First-principles data

Ca2FeTeO6 (space group P-1)
functional: r2SCAN+U
electron effective mass m_n* (density of states): 0.51 m_e
effective DOS N_c (T = 300 K): 9.1e+18 cm^-3
energy offset of the next same-spin conduction band: 0.91 eV
hole effective mass: 28 m_e
hole density-of-states effective mass: 13 m_e
effective density of states at the valence band edge at room temperature: 1.1e+21 cm^-3

C12H20CoN2O12 (space group P-1)
functional: r2SCAN+U+rVV10
electron effective mass m_n* (density of states): 4.2 m_e
effective DOS N_c (T = 300 K): 2.1e+20 cm^-3
energy offset of the next same-spin conduction band: 0.00 eV
hole density-of-states effective mass: 19 m_e
effective density of states at the valence band edge at room temperature: 2.1e+21 cm^-3
energy offset ΔE to the next same-spin valence band: 0.31 eV

Cs₆Ag₂Br₃Cl (space group C2/m)
functional: r2SCAN+rVV10
electron effective mass m_n* (density of states): 0.64 m_e
effective DOS N_c (T = 300 K): 1.3e+19 cm^-3
energy distance from the lowest conduction band to the next: 0.12 eV
hole effective mass: 4.3 m_e
hole density-of-states effective mass: 9.3 m_e
effective density of states at the valence band edge at room temperature: 7.1e+20 cm^-3

MnTa₂O₆ (space group P3̄1m)
functional: r2SCAN+U
electron effective mass m_n* (density of states): 3.0 m_e
effective DOS N_c (T = 300 K): 1.3e+20 cm^-3
energy offset of the next same-spin conduction band: 0.14 eV
hole effective mass: 3.6 m_e
hole density-of-states effective mass: 9.3 m_e
effective density of states at the valence band edge at room temperature: 7.2e+20 cm^-3